{"formula": "a-InGaZnO4 model prepared by cooling at 3 K/ps", "case": "Zn atom (bonded to 3 O; to 4 O without the defect; 2.18 Å from the defect) at an O vacancy (charge 0; the missing O was bonded to 1 In, 1 Ga and 2 Zn; nearest metals In at 1.5 Å, Ga at 1.8 Å, Zn at 2.2 Å, Zn at 2.7 Å and Ga at 3.5 Å)", "xc": "r²SCAN", "remark": "not checked against measurements; a learned potential made the glass; includes a lasting rearrangement of the glass; with the core hole its sign may differ", "initial-state ΔBE(Zn 1s) vs. the Zn mean in the defect-free film [eV]": 0.55, "Zn 1s binding energy shift in the initial-state approximation, relative to the same atom without the defect [eV]": 0.50}
{"formula": "amorphous SiO2 with 4.1 Si-CH3 per nm²", "case": "surface Si atom (bonded to 3 O, and to O of the adsorbate; 1.5 Å below the adsorbate-free surface's top heavy atom) beside reacted O3 (split into CH3O (with CH3 from the slab, with no bond to the surface) and O2 (on C and Si)), coverage 0.69 per nm²", "xc": "r2SCAN+rVV10", "remark": "one small patch, and a learned potential made the glass; other products may be lower", "shortest Si–O bond length [Å]": 1.61, "max. Si-O bond distance [Å]": 1.66, "substrate–adsorbate bond distance d(Si–O) [Å]": 1.66}